Computed values

We ran r2SCAN on orthorhombic Cr₂NiPd₆ (Fmmm) and found that its main component Vzz of the EFG tensor at Cr is 1.87 ×10²¹ V/m², its asymmetry parameter of the electric field gradient at Cr is 0.16, its absolute value of eQV_zz/h at the chromium nucleus is 6.80 MHz, its highest-frequency Cr NQR line is 3.41 MHz, its main component Vzz of the EFG tensor at Ni is -5.87 ×10²¹ V/m² and its asymmetry parameter of the electric field gradient at Ni is 0.55. We ran r²SCAN+rVV10 on La6Ir2TeSe3 (C2/m) and found that its main component Vzz of the EFG tensor at Te is 2.72 ×10²¹ V/m² and its asymmetry parameter of the electric field gradient at Te is 0.43.